1. amorphous Ta2O5 with 4.7×10¹⁴ OH/cm², tetrakis(dimethylamido)hafnium adsorbed on a full inhibitor layer of butylphosphonic acid (bound by BuPO3H2 + OH* → PC4H10O3* + H2O; 4.7 per nm²), less one molecule per cell,, simulation cell cross-section 1.27 nm²: HSE06-D3(BJ)//r2SCAN+rVV10 (remark: not checked against measurements; one patch of a glass that a learned potential made; the reference layer relaxed to a lower form; the slab has a lower form) adsorption energy for molecular (undissociated) adsorption, negative if favourable -0.88 eV
2. NH2/NH-terminated β-Si3N4(0001) (6.0 NH2 nm⁻², 6.0 NH nm⁻²), band of the scissor of NH2 bonded to Si (5 modes per cell) at the reacting site before the step N-H* + Hf(NEtMe)4 → N-Hf(NEtMe)3* + HNEtMe, supercell cross-section 1.5 nm²: r2SCAN+rVV10 (remark: not checked against measurements) IIR per cell (E ⊥ surface) 150 km/mol
3. gas-phase dissociation MoO(acac)⁻ → MoO + acac⁻, acac: acetylacetonato: ωB97M-V//ωB97X-D3(BJ) (remark: not checked against measurements; spin-contaminated) dissociation energy D_0 3.36 eV
4. Al7BN8 (Cm), W on Al's site, an ordered alloy, on the 4b site with 4 N neighbours at a mean 1.90 Å: r2SCAN with HSE06 band edges (remark: spin-orbit coupling matters here, and is left out; less sure for a partly filled d or f shell; the carriers may be the host's own; a charge may not be stable; the host's gap may be too narrow) (−1/−2) double acceptor level above the valence band 4.68 eV, (−1/−2) double acceptor level below the conduction band 0.40 eV
5. a-SiO2 surface, OH coverage 4.1 nm⁻², reaction O-SiH3* + H2O → O-SiH2(OH)* + H2 (co-reactant's ligand exchange; following O-H* + SiH3(NiPr2) → O-SiH3* + HNiPr2; the grafted Si is bonded to one O of the surface), periodic surface cell, 1.45 nm²: transition-state theory on rev-vdW-DF2//r2SCAN+rVV10 (remark: r2SCAN+rVV10 missed its lab check on barriers; one patch of a glass that a learned potential made) log₁₀ of the first-order rate constant for reaction from the adsorbed state, in s⁻¹, at 300 °C 0.9, log₁₀ of the first-order rate constant for reaction from the adsorbed state, in s⁻¹, at 400 °C 2.2
6. amorphous Ga2O3 with one added Li atom, charge state +1, EF at midgap, averaged over the lowest-energy site of each cell: r2SCAN (remark: not checked against measurements; a learned potential made the glass) solution energy with bulk lithium as the reference state -3.52 eV, solution energy referenced to the isolated Li atom -5.09 eV
7. InGaZnO4 with an amorphous structure, O atom (bonded to 1 In, 1 Ga and 1 Zn at 1.82 to 2.11 Å), defect-free, melt-quenched sample 1: r2SCAN with semicore states (remark: such values missed their lab check; a learned potential made the glass) oxygen-17 quadrupolar coupling C_Q 4.15 MHz
8. the gas-phase reaction Hf(NEt2)4 + NH3 → Hf(NH2)(NEt2)3 + HNEt2: r2SCAN-D4//PBE0-D3(BJ) (remark: not checked against measurements; the barrier from the reactants' complex may be much higher) HTS − ΣH(separated reactants) at 298 K, one step 9.1 kJ/mol
9. HgCd2 (I4/mmm), geometry optimized at the r²SCAN level: PBEsol + Boltzmann transport with a constant mean free path (remark: not checked against measurements) orbital magnetoresistance with the field perpendicular to the current (three-axis average, field × mean free path = 100 T nm) 2.2 %, orbital magnetoresistance with the field perpendicular to the current (three-axis average, field × mean free path = 1000 T nm) 46 %, orbital magnetoresistance with field parallel to current (average of three axes, B times mean free path = 100 T nm) 1.6 %, orbital magnetoresistance with field parallel to current (average of three axes, B times mean free path = 1000 T nm) 25 %
10. the reaction Ta(NH3)Cl* → Ta(NH2)Cl* + H* on N-terminated ε-TaN(10-11): harmonic transition-state theory on rev-vdW-DF2 (remark: this method missed its lab check on barriers) log10 of the rate constant of the forward reaction in s⁻¹ at 200 °C 7.9, log10 of the rate constant of the forward reaction in s⁻¹ at 300 °C 8.6, log10 of the rate constant of the forward reaction in s⁻¹ at 400 °C 9.1, log10(k_rev/s⁻¹) at 300 °C, per site at unit coverages -5.1
11. TaCl2Br⁺ + Cl + 2e⁻ channel in electron ionization of gaseous TaCl3Br: r2SCAN-D4//ωB97X-D3(BJ) (remark: not checked against measurements) 0 K thermochemical threshold energy 11.85 eV
12. zinc-blende gallium(III) phosphide, substitutional tin on the gallium site: DD-RSH-CAM (remark: a lower state may be missing; a charge may not be stable; a further charge may be stable; this method missed its lab check) lowest stable charge state -1 e
13. chlorine transfer from adsorbed SiClI2 to the Si-terminated TiSi(210) surface (b < c < a setting) to form adsorbed SiI2: RPBE//rev-vdW-DF2 (remark: only an estimate, as no saddle converged) activation energy from the adsorbed reactant 0.22 eV
14. Cu (copper) (Fm-3m), kink in the A step (close-packed, with a square microfacet) on the (111) surface, Cu atom with coordination number 6 (cutoff 3.03 Å) on the unreconstructed (659) vicinal surface, kink spacing 8.8 Å, terrace width 8.3 Å: PBEsol displacement u⊥ from the bulk lattice site (normal to the vicinal plane, positive outwards) -0.16 Å, mean bond strain with respect to the bulk crystal -2.9 %, centre of the occupied d band (εd − EF) -2.33 eV
15. gaseous MoO2(acac)2, name: bis(acetylacetonato)dioxomolybdenum: B2GP-PLYP-D3(BJ)//ωB97X-D3(BJ) (remark: not checked against measurements) first vertical ionization energy 8.79 eV, adiabatic ionisation potential (AIP) 8.13 eV, vertical first electron affinity 0.16 eV, adiabatic electron affinity (AEA) 1.00 eV, vertical photodetachment energy of the anion 1.37 eV
16. C2H3⁺ + O + 2e⁻ channel in electron ionization of gaseous CH2CHO, parent molecule: vinoxy radical: ωB97M-V//ωB97X-D3(BJ) (remark: not checked against measurements) 0 K thermochemical threshold energy 13.97 eV